When InS$_4$Sb (Imma, no. 74) (for T = 300 K) is calculated with DFT-r2SCAN, the lattice thermal conductivity is 4.9 W/m·K, the κ$_L$ (isotopically pure) is 4.9 W/m·K, the lattice thermal conductivity of a polycrystal with 100 nm grains is 2.7 W/m·K, the lattice thermal diffusivity is 3.1 mm²/s, the constant-volume heat capacity is 1.57 MJ/(m³ K) and the heat-capacity-weighted phonon–phonon linewidth in per cent of frequency is 2.2.

When Al$_2$MgTe$_4$ (I-42m, no. 121) (for T = 300 K) is calculated with r2SCAN+rVV10, the phonon frequency below which 50% of the heat is carried is 43 cm-1 and the phonon frequency below which 90% of the heat is carried is 81 cm-1.